First-principles data

Sc2MnTiO6 (space group R3) was studied in DFT-PBEsol, where its formation energy equals -2.99 eV/atom.
tetragonal Co5Cr (space group P4/mmm) was studied in MACE-MPA-0 (machine-learned potential), where its formation energy equals 0.05 eV/atom.
Ag6Cu (space group C2/m) was studied in DFT-r2SCAN, where its formation energy equals 0.05 eV/atom.
rhombohedral CClN (space group R3m) was studied in SevenNet-0+D3(BJ) (machine-learned potential), where its formation energy equals 0.23 eV/atom.
Within DFT-HSE06, PbAg2GeO4 (space group I222) (remark: doubtful: it includes the strain energy of another functional's geometry) is found to have a formation energy of -0.93 eV/atom.
tetragonal Na2H4ScO4Cl (space group P4/nmm) was studied in MACE-MPA-0+D3(BJ) (machine-learned potential), where its formation energy equals -1.89 eV/atom.
Within DFT (LDA), monoclinic C16H24Cl4CuN2 (space group C2) (remark: doubtful: it includes the strain energy of another functional's geometry) is found to have a formation energy of -0.34 eV/atom.
orthorhombic TiSSe (space group I212121) was studied in optB88-vdW, where its formation energy equals -1.09 eV/atom.
monoclinic PbCdMg2SeTe3 (space group Pm) was studied in rSCAN (remark: doubtful: it includes the strain energy of another functional's geometry), where its formation energy equals -0.78 eV/atom.
tetragonal In2Ir2Ca (space group I4/mmm) (starting from the I4/mmm structure) was studied in RPA@r2SCAN (remark: doubtful: it includes the strain energy of another functional's geometry), where its formation energy equals -0.29 eV/atom.
Within DFT (LDA), rhombohedral Al2InSc4N7 (space group R-3m) (remark: doubtful: it includes the strain energy of another functional's geometry) is found to have a formation energy of -1.92 eV/atom.
Within SCAN, tetragonal ZnCdAu2 (space group P4/mmm) (Cmmm starting structure) (remark: doubtful: it includes the strain energy of another functional's geometry) is found to have a formation energy of -0.21 eV/atom.